Cs3Nb2Cl9 (space group #194) | r2SCAN+rVV10 | theoretical density 3.71 g/cm³ | energy relative to competing phases -13 meV atom⁻¹ | energy of cohesion 3.99 eV/atom
Ti3MoN4 (space group #221) | r2SCAN | theoretical density 6.37 g/cm³ | energy relative to competing phases 95 meV atom⁻¹ | energy of cohesion 6.35 eV/atom | total density of states (TDOS) at E_F 0.56 per eV per atom